Simulation summary

A surface Mo atom (bonded to H and 10 Mo, and to C of the adsorbate; level with the adsorbate-free surface's top heavy atom) beside reacted Hf(MeCp)2Me(OMe) (rearranged) on bare Mo(110) (coverage 0.65 per nm²) was studied in r2SCAN+rVV10 (remark: other products may be lower), where its length of the Mo–H bond equals 1.99 Å, its minimum Mo–Mo bond length equals 2.66 Å, its largest bond length d(Mo–Mo) equals 3.16 Å and its surface–adsorbate Mo–C bond length equals 2.36 Å. crystalline InGaZnO4 (R3m) containing 7.7×10²⁰ cm⁻³ of substitutional W on 6.25% of the Zn positions (Ga–Zn layer-segregated crystal, periodically repeated neutral dopant, fixed undoped r2SCAN cell, 3m-symmetric site, no spin–orbit coupling) was studied in TASK on r2SCAN geometries (remark: the same calculation in HSE06 missed its lab check), where its computed bandgap shift of the undoped host with the same number of added electrons and a uniform compensating background equals -0.039 eV, its absorption-edge blueshift for the pristine host with as many added electrons and a uniform compensating background equals 1.337 eV, its electron optical effective mass (undoped host, same electron concentration, jellium background) equals 0.503 m_e and its unscreened ωp of the jellium-compensated pristine host at equal electron concentration equals 2.05 eV. Within LAK with a full core hole on r2SCAN geometries, an O atom (of a hydroxyl; neighbours In at 2.19 Å (which has 6 O), In at 2.24 Å (6 O), In at 2.48 Å (6 O); H at 0.979 Å; 0.98 Å from the defect) at interstitial H (charge +1; as a hydroxyl; nearest metals In at 2.5 Å, In at 2.7 Å, In at 2.9 Å, In at 3.0 Å and In at 3.1 Å) in amorphous indium-gallium oxide (3:1 In:Ga) (1 eV smearing, energy calibration from the experimental ZnO peak position) (remark: not checked against measurements; a learned potential made the glass) is found to have an O K-edge absorption cross section at the 1st of 3 peaks of 1.35 Mb, an oxygen K-edge photoabsorption cross section at peak 2 of 3 of 0.66 Mb and an O K-edge XAS peak height (absolute cross section, 3rd of 3 peaks) of 0.73 Mb. a Si vacancy near the SiO2/4H-SiC interface on the polar faces (model 3) (4H-SiC(0001) Si face against SiO2, interface 1, 3.2 Å into the 4H-SiC, 4 C nearest neighbours) was studied in HSE06 (remark: one site in one model; this method missed its lab check), where its vertical transition level for charge -1 to -2 above the VBM of 4H-SiC equals 2.45 eV, its ionic relaxation energy in charge state -2 after a vertical transition from charge state -1 equals 0.47 eV, its vertical transition level for charge -2 to -1 above the VBM of 4H-SiC equals 1.67 eV, its ionic relaxation energy in charge state -1 after a vertical transition from charge state -2 equals 0.30 eV and its 1D configuration coordinate offset ΔQ, charge states -1/-2 equals 1.2 amu^½ Å. Ge on La's site in hexagonal La2O3 [P-3m1] (charge -2, spin 1/2, about C1 symmetry, nucleus: La with 7 O at 2.34 to 2.88 Å and 1 Ge at 3.25 Å, 3.25 Å from the atom with the most spin) was studied in r2SCAN on HSE06 geometries (remark: this charge is never the stable one), where its N↑ − N↓ in the atom's Voronoi cell equals 0.015 electrons. Within r2SCAN, Zr migration by the vacancy mechanism in Ru2Al3 [I4/mmm] (starting from Zr on Ru's site and a vacancy of Ru, whose lowest pair has Zr moved to Al's site) is found to have a net Bader charge of the Zr atom in the transition state of 1.25 e, a magnetic moment of Zr at the transition state of 0 Bohr magnetons, a relaxation volume ΔV_rel at the transition state of 16.0 Å3, a d_min(Zr-Al) at the TS of 2.71 Å and a d_min(Zr-Ru) at the TS of 2.79 Å. Within r2SCAN+rVV10, the reaction Ga-O-H* + ZnEt2 → Ga-O-ZnEt* + C2H6 (next cycle's ligand exchange; following O-H* + GaMe3 → O-GaMe2* + CH4 and then O-GaMe2* + H2O → O-GaMe(OH)* + CH4 and then O-GaMe(OH)* + H2O → O-Ga(OH)2* + CH4; the grafted Ga is bonded to one O and one OH of the surface) on α-cristobalite SiO2(101) with 4.9 single silanols per nm² (1.63 nm² cell) (remark: not checked against measurements; the starting surface has a lower form) is found to have a reactant adsorption energy (negative if bound) of -0.81 eV, an E_rxn (non-interacting reactants to non-interacting products) of -1.32 eV, a ΔE_rxn from separated reactants to products still adsorbed on the surface of -1.64 eV and an E_des of the gas-phase product of 0.32 eV. Within PBEsol (partly with r2SCAN force constants) + T-matrix and Boltzmann transport, a nitrogen-for-antimony substitution (N_Sb) in GaSb (gallium(III) antimonide) (defect conc. 1E20/cm³, charge 0) (remark: the same calculation in r2SCAN missed its lab check; the host's gap nearly or wholly closes in this functional; sensitive to a small gap between the defect's levels) is found to have a mean phonon-defect scattering rate τ⁻¹ at 0.5 THz from the mass perturbation VM alone of 0.050 ns⁻¹, a mean phonon-defect scattering rate τ⁻¹ at 1 THz from the mass perturbation VM alone of 0.91 ns⁻¹, a mean phonon-defect scattering rate τ⁻¹ at 1.5 THz from the mass perturbation VM alone of 8.6 ns⁻¹, a mean phonon-defect scattering rate τ⁻¹ at 2 THz from the mass perturbation VM alone of 32 ns⁻¹ and a mean phonon-defect scattering rate τ⁻¹ at 3 THz from the mass perturbation VM alone of 16 ns⁻¹. Within binary-encounter-Bethe (BEB) theory on G0W0 levels//ωB97X-D3(BJ), gaseous Ir(allyl) (name: (allyl)iridium) (remark: not checked against measurements) is found to have an electron-impact TICS at 8 eV of 0.502 Å², an electron-impact TICS at 10 eV of 1.95 Å², an electron-impact TICS at 12 eV of 3.62 Å², an electron-impact TICS at 15 eV of 6.11 Å², an electron-impact TICS at 20 eV of 9.87 Å² and an electron-impact TICS at 30 eV of 14.6 Å². a polar o-phase (Pca21) HfO2 (011) film with 8 layers of metal ions and vacuum on both sides (polar axis [001], 37 Å² surface cell with 1 × (N substituted for O on the P+ surface, H⁺ adsorbed on the P− surface)) was studied in r2SCAN+rVV10 (remark: not checked against measurements; the bare film is only metastable; sensitive to the arrangement of H), where its ionization potential change ΔI compared with the bare slab (bulk valence band top to vacuum level, both faces averaged) equals -0.04 eV. The sulfur–vacancy complex (S_As–V_As) in GaAs (gallium(III) arsenide) (total magnetic moment 1 μB for q = +1 and 0 μB for q = 0) was studied in HISS (remark: one charge is never the lowest (negative U); this method missed its lab check), where its (+/0) level relative to the valence band maximum equals 0.61 eV and its (+/0) level's depth below the conduction band minimum equals 1.11 eV. The carbon–vacancy complex (C_O–V_O) in monoclinic gallia (charge -1, spin 1/2, on the O site with 3 Ga at a mean 1.91 Å and the O site with 4 Ga at a mean 2.01 Å, about Cs symmetry, nucleus: O with 3 Ga at 1.83 to 1.95 Å, 4.31 Å from the atom with the most spin) was studied in r2SCAN on HSE06 geometries (remark: this charge is never the stable one; in a test radical the isotropic part was over 25% off the all-electron value), where its a_iso(¹⁷O) equals -7.29 MHz and its ¹⁷O anisotropic HFCC A_aniso (A∥ = A_iso + 2A_aniso) equals -0.84 MHz. Within ωB97M-V/C-PCM//B3LYP-D4, SiF3-OSiH3 + NH2OH(aq) (Si–O cleavage, attack via the etchant's O, SiO2 cluster model) (plus 3 explicit H2O, etchant conc. 1 M, proceeding associatively) (remark: this method missed its lab check) is found to have a Gibbs free energy barrier at 25 °C (largest rise from the reactants or any preceding minimum) of 42.0 kJ mol⁻¹ and a base-10 logarithm of the per-bond Eyring rate in s⁻¹ at 25 °C and an etchant concentration of 1 mol L⁻¹ of 5.4. Hf_Mo near the a-HfO2/monolayer MoS2 interface (monolayer MoS2 side of interface 2, 3.0 Å in, site with 6 S neighbours) was studied in HSE06+D3(BJ) (remark: one site in one model; a broken-symmetry spin state), where its vertical trap level above EV of monolayer MoS2 for charge +1 to 0 equals 0.30 eV, its ionic relaxation energy in charge state 0 after a vertical transition from charge state +1 equals 0.15 eV, its vertical trap level above EV of monolayer MoS2 for charge 0 to +1 equals -0.05 eV, its ionic relaxation energy in charge state +1 after a vertical transition from charge state 0 equals 0.20 eV and its 1D configuration coordinate offset ΔQ, charge states +1/0 equals 1.1 amu^½ Å. Within RPBE//rev-vdW-DF2, Al/Ru-terminated RuAl(110) with adsorbed HCO (remark: the same calculation in rev-vdW-DF2 missed its lab check) is found to have a formation energy w.r.t. CH4(g) + H2O(g) + H2(g) of 1.46 eV. charge-compensated Tm-doped tetragonal HfO2 (P42/nmc) with Tm on 6.25% of cation sites and vacancies on 1.56% of O sites (unstressed, disorder represented by a single Hf30Tm2O63 quasirandom cell) was studied in r2SCAN+rVV10, where its average Born effective charge of Tm equals 3.95 e, its average Born effective charge of Hf equals 5.25 e and its average Born effective charge of O equals -2.63 e. A surface In atom (bonded to 5 O, and to O of the adsorbate; 1.5 Å below the adsorbate-free surface's top heavy atom) beside reacted acetylacetone (enol) (split into C5H7O2 (on In) and H (on O)) on fluorinated bixbyite In2O3(111) at a bridging F coverage of 3.4 nm⁻² (adsorption density 0.56 nm⁻²) was studied in r2SCAN+rVV10 (remark: other products may be lower), where its shortest In–O bond equals 2.06 Å, its distance from In to its farthest bonded O neighbor equals 2.37 Å and its surface–adsorbate In–O bond length equals 2.16 Å. The beryllium–vacancy complex (Be_Ga–V_Ga) in GaN (gallium(III) nitride) (μ_tot(q = -1) = 3 μB, μ_tot(q = -2) = 2 μB, q = -2 in a metastable atomic configuration) was studied in HISS (remark: the spin is unsure; from an extrapolated curve; such barriers missed their lab check, and real ones can be far lower), where its Eb,n (classical, CC diagram, q = -1 before capture) equals 0.46 eV and its hole capture barrier Eb (classical, CCD, initial charge state q = -2) equals 0.93 eV. A nickel-for-tin substitution (Ni_Sn) in cassiterite (stannic oxide) (charge +1, spin 1/2, about C2v symmetry, nucleus: O with 1 Ni at 1.91 Å and 2 Sn at 2.09 to 2.11 Å, 2.66 Å from the atom with the most spin, mean of 4 alike) was studied in HSE06, where its a_iso(¹⁷O) equals -2.84 MHz, its ¹⁷O anisotropic HFCC A_aniso (A∥ = A_iso + 2A_aniso) equals -4.94 MHz, its eQV_zz/h at the ¹⁷O nucleus equals 8.89 MHz, its η equals 0.79, its N↑ − N↓ in the atom's Voronoi cell equals 0.022 electrons and its s contribution to the site's PAW-sphere spin magnetisation equals 0.001 electrons. Within HSE06 + one-dimensional multiphonon theory, the silicon–hydrogen complex (Si_N–H_i) in beta-trisilicon tetranitride (N site with 3 Si ligands, mean bond length 1.74 Å, net spin moment 1 μB when the charge is -1 and 0 μB when it is -2, metastable geometry at charge -1) (remark: one charge is never the lowest (negative U); the pair isn't bound at some charges; from an extrapolated curve; other routes probably dominate; such values missed their lab check badly, and real capture can be far faster) is found to have a direct non-radiative multiphonon capture cross-section for holes at 300 K, defect initially in charge state -2 of 7e-24 cm², a direct non-radiative multiphonon capture cross-section for holes at 150 K, defect initially in charge state -2 of 5e-24 cm², a direct non-radiative multiphonon capture cross-section for holes at 450 K, defect initially in charge state -2 of 2e-23 cm², a nonradiative hole capture coefficient at 300 K, direct multiphonon emission, for a centre initially in charge state -2 of 8e-17 cm³/s and a local Arrhenius activation energy of the cross-section for capturing a hole at charge -2, near 300 K of 0.04 eV. THF⁺/AlCl3⁻ ion-pair formation from gas-phase AlCl3(thf) by electron impact, e⁻ + AlCl3(thf) → AlCl3⁻ + THF⁺ + e⁻ (thf: tetrahydrofuran) was studied in CCSD(T)//ωB97X-D3(BJ) (remark: not checked against measurements), where its Eth (thermochemical, 0 K) equals 9.70 eV. Within rev-vdW-DF2 on r2SCAN+rVV10 geometries, one Cl atom on free-standing graphene with a single C vacancy whose 3 rim atoms are replaced by N (remark: r2SCAN+rVV10 missed the one such barrier measured; bonds of the sheet break open; partly strain, at r2SCAN+rVV10's lattice constant) is found to have an E(TS) − E(sheet) − E(free atom) for passage through the sheet of 3.86 eV, a saddle-point energy for passage through the sheet, referenced to ½ Cl2 of 5.28 eV and a penetration TS energy referenced to an adatom on the defect-free sheet of 4.92 eV. loss of H from SiH4* giving SiH3* + H* on Si-terminated MnP-type RhSi(011), axes b < a < c, pre-dosed with 15.2 Si per nm² (slab area 1.58 × 10⁻¹⁴ cm² per cell) was studied in rev-vdW-DF2 (remark: this method missed its lab check on clean surfaces' barriers; it binds differently on the clean surface), where its change in transition-state energy from the clean surface, with both energies relative to the gas equals 0.72 eV. Within B3LYP-D4/C-PCM, the second transition state in the aqueous oxidation of the Si-C bond of Si(OH)F2-CH2SiH3 (a cluster model of SiC or SiCO) by H2O2 with F⁻ (3 further explicit waters, etchant at 1 mol/L, its parts already together, multistep oxidation; at this point: Si-O forms and 3 H transfers) is found to have a d(Si–C) for the bond to the leaving group of 1.924 Å, a magnitude of the unstable-mode frequency of 777 cm-1, a Si···O distance for the bond being formed of 1.874 Å and a ∠(forming bond, bond to LG) of 87 °. The reaction S-S + HBr → S-Br + H-S of one molecule with one S-S bond in a-GeS2 (one 2.06 Å bond taken as representative, with the attacked S bonded to 1 S and 1 Ge and the leaving S bonded to 1 S and 1 Ge at an angle of 94° to the bond) was studied in r2SCAN+rVV10 (remark: not checked against measurements; a learned potential made the glass), where its ΔE(free molecule + empty glass → pre-reaction complex) equals -0.38 eV. Within HSE06-D3(BJ)//r2SCAN+rVV10, the etch step (*Ge)3GeBr + Br(g) → (*Ge)2GeBr2 + *Ge• (Br• breaking the Ge-Ge back bond) on Ge(111) terminated with one H per outermost Ge atom (periodic surface cell, 1.25 nm² in area) (remark: not checked against measurements; its electronic state is in doubt; without the halogen atom's spin-orbit coupling) is found to have an energy of reaction, separated reactants to product of -0.59 eV. Within harmonic transition-state theory on optB88-vdW//rev-vdW-DF2, the reaction Ru(PhEt)(chd)* → Ru(PhEt)* + chd* on Ru(10-15) precovered with 5.9 O per nm² (1.69 nm² cell, PhEt: ethylbenzene, chd: 1,3-cyclohexadiene) (remark: the same calculation in rev-vdW-DF2 missed its lab check on clean surfaces' barriers; a bond is so stretched that an adsorbate may be little more than its pieces; the layer rearranges into a higher form than its reference, and a lower one may exist; the barrier may be far too high, as the path may not begin at the reactant's lowest pose; the search may have missed a lower arrangement of the layer; only an estimate, as no saddle converged; may be too fast, as any rise to the separated fragments isn't counted) is found to have a 200 °C forward rate constant, log10(k/s⁻¹) of 8.3, a 300 °C forward rate constant, log10(k/s⁻¹) of 9.4 and a 400 °C forward rate constant, log10(k/s⁻¹) of 10.2. Within r2SCAN on HSE06 geometries, a calcium-for-silicon substitution (Ca_Si) in 4H-carborundum (4H polytype, charge -1, spin 1/2, on the quasi-cubic site of Si, about Cs symmetry, nucleus: C with 4 Si at 1.87 to 1.89 Å, 2.91 Å from the atom with the most spin, mean of 2 alike) is found to have a N↑ − N↓ in the atom's Voronoi cell of 0.011 electrons. Within HSE06//r2SCAN+rVV10, the reaction O(surface) + 2 HF(g) → 2 F(surface) + H2O(g) on surface obtained from clean α-Al2O3(1-102) by exchanging 1.6 O/nm² for 2 F apiece (periodic surface cell, 1.22 nm² in area) (remark: not checked against measurements; a rebuilt layer, which a real surface needn't reach) is found to have an average ΔE of reaction over the coverage range from zero to the present coverage of -2.00 eV and a mean differential reaction energy over the coverage step from 0.8 per nm² to this coverage of -2.05 eV. Within RPBE ΔSCF on r2SCAN+rVV10 geometries, a surface Ta atom (bonded to H and 3 N, and to O of the adsorbate; level with the adsorbate-free surface's top heavy atom; one of 2 alike) beside reacted EtOH (split into C2H5O (on Ta) and H (on Ta)) on bare θ-TaN(0001), ending in Ta (adsorption density 1.12 nm⁻²) (remark: its lab check passed, but had no case like this; the surface is metastable, as it has a lower form; its calibration, in a metal, may not carry over; other products may be lower) is found to have a BE(Ta 4f7/2) relative to the Fermi edge with single-line experimental calibration of 23.01 eV. the polar Pca2₁ phase of ZrO2 with 6.25 cat.% V and N on 3.12% of anion sites (unstressed, disorder represented by a single Zr30V2O62N2 quasirandom cell) was studied in r2SCAN (remark: not checked against measurements), where its cell length a equals 5.308 Å, its cell parameter b equals 5.055 Å and its c lattice parameter equals 5.088 Å. Within HSE06 on r2SCAN geometries, Ir_i in a-SiCN:H ([H] = 21 at.%) (εF = Eg/2, referenced to the VBM) (remark: not checked against measurements; the glass is a bond-switching model; the guest binds to a flaw of the glass in some cells) is found to have a charge state with the lowest formation energy of 1 e.